Simulation summary

Crystal; Method; Remark; Thermodynamic energy threshold E_thr at 0 K [eV]
the gas-phase dissociative electron attachment e⁻ + TiCpH3 → TiCpH2 + H⁻; CCSD(T)//ωB97X-D3(BJ); "not checked against measurements; some of this molecule's thresholds have a large triples correction"; 1.76
gas-phase dissociative electron attachment e⁻ + GeMe2(NH2)2 → GeMe2(NH2) + NH2⁻; CCSD(T)//ωB97X-D3(BJ); not checked against measurements; 3.08
gas-phase dissociative ionization e⁻ + P(OMe)3 → P(OMe)2 + OCH3⁺ (rearranged) + 2 e⁻; PBE0-D3(BJ)//ωB97X-D3(BJ); not checked against measurements; 11.07
gas-phase dissociative electron attachment e⁻ + MgCl(OMe) → Mg(OMe)⁻ + Cl; B2GP-PLYP-D3(BJ)//ωB97X-D3(BJ); not checked against measurements; 3.62
gas-phase electron–SO₂Br₂ collision process yielding the SOBr₂⁺ fragment ion, a neutral O atom and 2 free electrons; B2GP-PLYP-D3(BJ)//ωB97X-D3(BJ); not checked against measurements; 14.13
dissociative electron attachment to gas-phase ZnCl₂(C₂H₄) giving ZnCl(C₂H₄)⁻ (a weakly bound complex of fragments) + Cl; B2GP-PLYP-D3(BJ)//ωB97X-D3(BJ); not checked against measurements; 2.39
the gas-phase dissociative ionization e⁻ + CuCp(C2H4) → CuCp⁺ + C2H4 + 2 e⁻; PBE0-D3(BJ)//ωB97X-D3(BJ); not checked against measurements; 9.26
dissociative electron capture by gaseous SiBr₂I to give SiBrI + Br⁻; r²SCAN-D4//ωB97X-D3(BJ); not checked against measurements; -0.80